r2SCAN+rVV10 run on La3MnS6 (space group Cmc21) finished: mean phonon frequency (La) = 105 cm-1, mean phonon frequency (Mn) = 190 cm-1, mean phonon frequency (S) = 204 cm-1
r2SCAN+rVV10 run on KNa2Sb (space group Fm-3m) finished: mean phonon frequency (K) = 103 cm-1, mean phonon frequency (Na) = 138 cm-1, mean phonon frequency (Sb) = 80 cm-1
r2SCAN+U run on CoCrV4O12 (space group P1) finished: mean phonon frequency (Co) = 185 cm-1, mean phonon frequency (Cr) = 284 cm-1, mean phonon frequency (V) = 385 cm-1, mean phonon frequency (O) = 428 cm-1
r²SCAN run on Cu3SbSe4 (space group P-43m) finished: mean phonon frequency (Cu) = 124 cm-1, mean phonon frequency (Sb) = 126 cm-1, mean phonon frequency (Se) = 144 cm-1
r²SCAN run on Cd4ZnO5 (space group I4) finished: mean phonon frequency = 233 cm-1, Debye temperature of the mean phonon frequency = 446 K, widest phonon gap = 0 cm-1, zero point energy = 43.3 meV/atom, isochoric specific heat at 298 K = 0.370 J/(g K)
r²SCAN run on YO (space group R-3m) finished: mean phonon frequency = 267 cm-1, Debye temperature of the mean phonon frequency = 513 K, widest phonon gap = 0 cm-1, zero point energy = 49.7 meV/atom, isochoric specific heat at 298 K = 0.406 J/(g K)
r2SCAN+rVV10 run on Na3YBr6 (space group P21/c) finished: mean phonon frequency (Na) = 128 cm-1, mean phonon frequency (Y) = 150 cm-1, mean phonon frequency (Br) = 92 cm-1
r2SCAN+rVV10 run on SCl2 (space group P212121) finished: mean phonon frequency (S) = 241 cm-1, mean phonon frequency (Cl) = 163 cm-1
r2SCAN+U run on MgNiSiO4 (space group Pnma) finished: mean phonon frequency (Mg) = 315 cm-1, mean phonon frequency (Ni) = 227 cm-1, mean phonon frequency (Si) = 588 cm-1, mean phonon frequency (O) = 506 cm-1
r2SCAN+rVV10 run on Mg2P2Se6 (space group R-3) finished: mean phonon frequency (Mg) = 216 cm-1, mean phonon frequency (P) = 386 cm-1, mean phonon frequency (Se) = 141 cm-1
r2SCAN+rVV10 run on C5H5ClCuN2O3 (space group C2/c) finished: mean phonon frequency (Cu) = 200 cm-1, mean phonon frequency (C) = 897 cm-1, mean phonon frequency (O) = 460 cm-1, mean phonon frequency (N) = 760 cm-1, mean phonon frequency (H) = 1683 cm-1, mean phonon frequency (Cl) = 155 cm-1
r²SCAN run on Y2MgIrO6 (space group P21/c) finished: mean phonon frequency (Y) = 174 cm-1, mean phonon frequency (Mg) = 354 cm-1, mean phonon frequency (Ir) = 193 cm-1, mean phonon frequency (O) = 433 cm-1
r²SCAN run on BaAg2VS4 (space group I222) finished: mean phonon frequency (Ag) = 71 cm-1, mean phonon frequency (Ba) = 75 cm-1, mean phonon frequency (V) = 252 cm-1, mean phonon frequency (S) = 211 cm-1
r²SCAN run on Ba2Zn2ClF7 (space group P21/m) finished: mean phonon frequency (Ba) = 96 cm-1, mean phonon frequency (Zn) = 187 cm-1, mean phonon frequency (Cl) = 158 cm-1, mean phonon frequency (F) = 252 cm-1
r2SCAN+U+rVV10 run on NiSn2F6 (space group P-3) finished: mean phonon frequency (Ni) = 221 cm-1, mean phonon frequency (Sn) = 102 cm-1, mean phonon frequency (F) = 252 cm-1
r²SCAN run on Pd2Ga2Al (space group P-3m1) finished: mean phonon frequency (Pd) = 136 cm-1, mean phonon frequency (Ga) = 145 cm-1, mean phonon frequency (Al) = 249 cm-1
r²SCAN run on Sc3AlN2 (space group P63/mmc) finished: mean phonon frequency (Sc) = 270 cm-1, mean phonon frequency (Al) = 182 cm-1, mean phonon frequency (N) = 473 cm-1
r²SCAN run on Ca(BH4)2 (space group P42/m) finished: mean phonon frequency (Ca) = 147 cm-1, mean phonon frequency (B) = 573 cm-1, mean phonon frequency (H) = 1318 cm-1
r2SCAN+rVV10 run on K4ZnP2 (space group R-3m) finished: mean phonon frequency (K) = 103 cm-1, mean phonon frequency (Zn) = 145 cm-1, mean phonon frequency (P) = 198 cm-1
r²SCAN run on Ca(BF4)3 (space group P63/m) finished: mean phonon frequency = 401 cm-1, Debye temperature of the mean phonon frequency = 769 K, widest phonon gap = 252 cm-1, zero point energy = 74.6 meV/atom, isochoric specific heat at 298 K = 0.951 J/(g K)
r²SCAN run on AgGeTeO6 (space group C2/c) finished: mean phonon frequency (Ag) = 136 cm-1, mean phonon frequency (Ge) = 270 cm-1, mean phonon frequency (Te) = 249 cm-1, mean phonon frequency (O) = 480 cm-1
r²SCAN run on NaZnHP2O7 (space group P-1) finished: mean phonon frequency (Na) = 159 cm-1, mean phonon frequency (Zn) = 164 cm-1, mean phonon frequency (H) = 1472 cm-1, mean phonon frequency (P) = 639 cm-1, mean phonon frequency (O) = 520 cm-1
r²SCAN run on Cs2SnAs2O6 (space group P-3m1) finished: mean phonon frequency (Cs) = 70 cm-1, mean phonon frequency (Sn) = 192 cm-1, mean phonon frequency (As) = 247 cm-1, mean phonon frequency (O) = 417 cm-1
r2SCAN+U+rVV10 run on NH4Co(HCO2)Cl2 (space group C2/c) finished: mean phonon frequency (N) = 614 cm-1, mean phonon frequency (H) = 1704 cm-1, mean phonon frequency (Co) = 174 cm-1, mean phonon frequency (C) = 913 cm-1, mean phonon frequency (O) = 486 cm-1, mean phonon frequency (Cl) = 167 cm-1